Simulation summary

H-terminated Si(001)-(2×1) under +1.5% in-plane strain, neutral Te atom on Si's site, surface supercell of 2.44 nm²
functional: HSE06-D3(BJ)//r²SCAN+rVV10
remark: r2SCAN+rVV10 missed its lab check; its electronic state is in doubt
E_seg(L9→L1), that site's H going to ½ H2(g), negative if favourable: -1.54 eV